Simulation summary

compound, symmetry, theory, result
triclinic C₂H₉FeNO₇P₂, #2, r²SCAN+U+rVV10, shear modulus 20.0 GPa; Young's modulus 51.3 GPa; Poisson ratio 0.28; density 2.34 g/cm³; hydrostatic bulk modulus 33.7 GPa; universal anisotropy index 2.6
monoclinic lithium trifluoroberyllate, #15, HSE06, theoretical band gap 10.71 eV